crystal	symmetry	system	theory	calculated band-gap energy [eV]
BaTaCoO6	P312	spins parallel	N12	0.00
ordered ZnS0.5Se0.25Te0.25	Pm	-2.4% biaxial strain in the (001) plane, other dimensions held	GW (G0W0 from r2SCAN)	1.95
Be8CoIrAl2	P-4m2	-	r2SCAN	0.49
Rb2CuPo2	Ibam	-	HSE06	0.00